rev-vdW-DF2 predicts that the reaction MoH2Cp2* + H* → MoH2(Cp)* + CpH* on Mo(110) precovered with 4.6 H per nm² (supercell area of 1.75 nm²) (remark: the barrier may be too low, as DFT didn't follow the whole path; DFT didn't follow the whole path) has a r(Mo···C) of the scissile bond in the transition structure of 3.04 Å, a r(C···H) of the newly forming bond in the transition structure of 1.18 Å, a magnitude of the TS imaginary frequency with the slab atoms held fixed of 92 cm⁻¹, a q_ads(TS), net Bader charge of -1.35 e and a change in forward activation energy on including zero-point energy of 0.07 eV.